According to r²SCAN + SOC, lithium yttrium magnesium chloride (LiYMgCl6) (#163) has a spin-orbit-induced spin splitting in the valence band of 0.00 meV, a valence-band spin-splitting coefficient α of 0.00 eV Å, a spin splitting of the conduction band of 0.00 meV and a coefficient α of the linear-in-k spin splitting in the conduction band of 0.00 eV Å.
According to r2SCAN, K4Ni(N3)6·2H2O (#2) has a hole effective mass at 9 degrees from the crystallographic a direction of 9.6 m0 and an effective mass of holes at 13° to the ac-plane normal of 21 m0.
According to r2SCAN, ScAlSi (P-62m) has an unscreened Drude ħω_p of 2.59 eV, a smallest principal value of unscreened ħω_p of 2.41 eV, a lowest-energy plasmon of 16.41 eV, a solar energy absorption of an opaque layer of 42 %, a visible light transmission (VLT) through a 10 nm film of 18 % and a width of the hyperbolic frequency range of 0.00 eV.
According to r2SCAN, L21 AlZnCu2 (#225) has an absorption cross section per unit volume of a small sphere in water from 400 to 700 nm of 11 μm²/μm³ and an absorption cross section per unit volume of a small sphere in water from 700 to 1350 nm of 7.5 μm²/μm³.
According to r2SCAN, AgAsS2 (C2/c) has an elastic modulus c11 of 52.7 GPa, an elastic modulus c12 of 20.6 GPa, an elastic modulus c13 of 23.8 GPa, an elastic modulus c22 of 27.8 GPa, an elastic modulus c23 of 11.8 GPa and an elastic modulus c33 of 36.9 GPa.
According to r2SCAN, Li4BiCuO6 (C2) has an abs(CQ) for Cu of 0.553 MHz and a highest ν_NQR(Cu) of 0.277 MHz.
At the r2SCAN level, intermetallic ScCuAuZn (#216) shows an intraband plasma frequency of 5.97 eV, a root mean square (RMS) electron velocity on the Fermi surface of 6.61 ×10⁵ m/s and a ρ0 × λ of 9.58 ×10⁻¹⁶ Ω m².
At the r²SCAN + SOC level, rubidium gallium sulfide (RbGaS2) (#15) shows a spin-orbit-induced spin splitting in the valence band of 0.00 meV, a valence-band spin-splitting coefficient α of 0.00 eV Å, a spin splitting of the conduction band of 0.00 meV and a coefficient α of the linear-in-k spin splitting in the conduction band of 0.00 eV Å.
At the r2SCAN level, intermetallic CaY3Mg4 (#123) shows a ⟨q_Bader⟩(Ca) of 1.22 e, a ⟨q_Bader⟩(Y) of 0.94 e and a ⟨q_Bader⟩(Mg) of -1.01 e.
At the r2SCAN level, intermetallic Mn2TaAl (#225) shows an occupation n_3d per Mn atom of 5.8, an occupied Mn 3d band centre relative to EF of -2.48 eV, an occupation n_5d per Ta atom of 4.2, an occupied Ta 5d band centre relative to EF of -2.47 eV, an occupation n_3p per Al atom of 2.7 and an occupied Al 3p band centre relative to EF of -3.26 eV.
According to r²SCAN+rVV10 shifted to the HSE06 gap, TlAgRe2O8 (C2/m) has a direct absorption onset at α = 1 μm⁻¹ of 4.28 eV, a calculated onset–gap separation (E_onset − E_gap) of 0.03 eV, a direct absorption onset at α = 10 μm⁻¹ of 4.62 eV, a direct optical absorption coefficient α at λ = 589 nm of 0.00 per μm and a maximum theoretical PV efficiency for a 0.5-micrometer-thick absorber (direct absorption only) of 0.0 %.
According to r²SCAN+rVV10, Sr2MnGaTe5 (Cmc21) has a D(EF) with spin-orbit interaction of 0.18 per eV per atom.
According to r2SCAN, intermetallic Cr2Rh8Pt (#12) has a largest on-site spin moment (sphere-integrated) of 2.58 μ_B.
At the r2SCAN level, gadolinium zinc germanide (Gd4Zn5Ge6) (#36) shows a Gd 5d partial density of states at the Fermi level per eV per Gd atom of 0.10, a Gd 4f partial density of states at the Fermi level per eV per Gd atom of 0.026, a Zn 3d partial density of states at the Fermi level per eV per Zn atom of 0.004, a Ge 4s partial density of states at the Fermi level per eV per Ge atom of 0.006 and a Ge 4p partial density of states at the Fermi level per eV per Ge atom of 0.084.
At the r2SCAN level, sodium chromium vanadium selenide (NaCr3V2Se8) (#12) shows an out-of-plane (⊥ ab) electron effective mass m* of 0.72 m0, a me* along b of 1.0 m0 and an electron effective mass me* along the a direction of 1.2 m0.
At the r2SCAN level, zirconium tin silicide (Zr6Sn2Si) (#189) shows an absorption cross section per unit volume of a small sphere in water from 400 to 700 nm of 15 μm²/μm³ and an absorption cross section per unit volume of a small sphere in water from 700 to 1350 nm of 4.1 μm²/μm³.
According to r2SCAN, intermetallic Ti2CoZn (#123) has a modulus of rigidity of 68.0 GPa, a Young's modulus (Y) of 175 GPa, a negative ratio of transverse to axial strain of 0.29, a crystallographic density Dx of 6.36 g/cm³, a hydrostatic bulk modulus of 137 GPa and an A^U of 0.72.
At the r2SCAN level, Sc2AsSe (#166) shows a DOS(EF) of 0.42 per eV per atom.
At the r2SCAN level, 99Ru Mössbauer spectroscopy of magnesium ruthenium telluride (Mg6RuTe2) (#189) shows a ruthenium isomer shift referenced to metallic ruthenium of -0.44 mm/s, a Ru Mössbauer quadrupole coupling constant e²qQ of 1.12 mm/s, a Vzz at the Ru nucleus of 14.5 ×10²¹ V/m² and an electric field gradient asymmetry η at the ruthenium nucleus of 0.00.
At the r²SCAN shifted to the HSE06 gap level, Sr2TlAtO6 (#146) shows a n∞ of 2.40, an electronic contribution to the dielectric constant of 5.77, a n(589 nm) of 2.74, a birefringence Δn at long wavelengths of 0.046, a birefringence Δn at 589 nm of 0.056 and a direct absorption onset at α = 1 μm⁻¹ of 2.51 eV.
At the r2SCAN level, intermetallic LaMg11Ag (#12) shows an absorption cross section per unit volume of a small sphere in water from 400 to 700 nm of 13 μm²/μm³ and an absorption cross section per unit volume of a small sphere in water from 700 to 1350 nm of 2.9 μm²/μm³.
At the r²SCAN+rVV10 level, rhenium chloride (ReCl3) (#166) shows an occupation n_5d per Re atom of 5.3, a rhenium 5d band centre (filled states only, valence band top at zero) of -3.68 eV, an occupation n_3p per Cl atom of 5.3 and a chlorine 3p band centre (filled states only, valence band top at zero) of -3.54 eV.
At the r2SCAN level, TiGeO4 (#119) shows an elastic modulus c11 of 367 GPa, an elastic modulus c12 of 121 GPa, an elastic modulus c13 of 152 GPa, an elastic modulus c33 of 264 GPa, an elastic modulus c44 of 65.7 GPa and an elastic modulus c66 of 71.7 GPa.
At the r2SCAN level, Sn3Ir2NiScLa2 (#38) shows a real part of the relative permittivity at 633 nm of 4.4 and an imaginary part of the dielectric function at 633 nm of 23.